First-principles data

* SrLaTi2O6 in Pmn21, neutral La-on-Sr antisite, 40-atom cell: OFR2 density of electronic states g(E) within roughly 0.4 eV on either side of the Fermi level 0.339 states/eV per atom
* Ag1 Al2 Cu1 Ti2 in Amm2, neutral Ag monovacancy (12-fold site), 36-site supercell: r²SCAN+D3(BJ) density of electronic states g(E) within roughly 0.4 eV on either side of the Fermi level 0.533 states/eV per atom, spin polarization near the Fermi level -1.76 %, total magnetization of the cell 16.63 Bohr magnetons, largest local magnetic moment (spin contribution) 1.323 Bohr magnetons
* Hf1 Mo1 N3 Zr1 in P-6m2: r2SCAN density of electronic states g(E) within roughly 0.4 eV on either side of the Fermi level 0.522 states/eV per atom
* C3 Ga1 Zr4 in P63/mmc, neutral Ga-on-Zr antisite defect (6-fold site), 48-site supercell: HISS density of electronic states g(E) within roughly 0.4 eV on either side of the Fermi level 0.173 states/eV per atom
* Ni3In in Pm-3m, V substituting for In, 1 in 8: r²SCAN+rVV10 density of electronic states g(E) within roughly 0.4 eV on either side of the Fermi level 0.708 states/eV per atom, spin polarization near the Fermi level -45.09 %, total magnetization of the cell 5.416 Bohr magnetons, largest local magnetic moment (spin contribution) 0.509 Bohr magnetons
* Au1 Ca3 Ge2 In3 in P31m, neutral Ge monovacancy, 27-site supercell: HSE06 density of electronic states g(E) within roughly 0.4 eV on either side of the Fermi level 0.204 states/eV per atom
* Ag1 Al1 Co1 Ti1 in P4mm: LDA density of electronic states g(E) within roughly 0.4 eV on either side of the Fermi level 0.879 states/eV per atom
* O2 Pd1 Rh1 in R-3m, neutral Rh-on-Pd antisite defect, 28-site supercell: PBEsol density of electronic states g(E) within roughly 0.4 eV on either side of the Fermi level 0.422 states/eV per atom